Calculated properties

crystal	space group	system	functional	remark	result
HfZr2S2Te3Se	P1	Cm ordered phase, 31% dissimilar pairs	r2SCAN+D3(BJ)	-	volume 28.1 Å³ per atom
Ca4TiSiO8	Cmmm	-	B3LYP	-	calculated smallest direct gap 4.728 eV
C12F8N4S2	C2/m	-	PBE0	-	calculated band gap 1.75 eV
ScNi2TaO6	R3	-	DFT (PBEsol)	without LO-TO splitting	top optical phonon 736 cm⁻¹
FeCoPt4Ni4	P4mm	-	hybrid DFT (HSE06)	-	energy of formation -0.34 eV per atom
SrMnF6	P312	-	hybrid DFT (HSE06)	-	largest spin moment on one atom 2.875 μB
MgCdCoAs2O8	P1	-	DFT (PBEsol)	-	longest distance from Mg to its first shell of neighbours 2.148 Å
Hf7Mo	P4/mmm	-	DFT (PBEsol)	-	bulk modulus 114 GPa